{"formula": "millerite (nickel(II) sulfide)", "sg": "R3m", "case": "(11-20) surface plane, t_film = 9.4 Å", "xc": "GGA-PBEsol", "near-Fermi-level density of states (DOS, window half-width ≈ 0.2 eV) [states/eV per atom]": 0.547}
{"formula": "LaZnAl", "sg": "C2/m", "case": "(110) surface, 15.8 Å film", "xc": "MS1", "near-Fermi-level density of states (DOS, window half-width ≈ 0.2 eV) [states/eV per atom]": 0.560}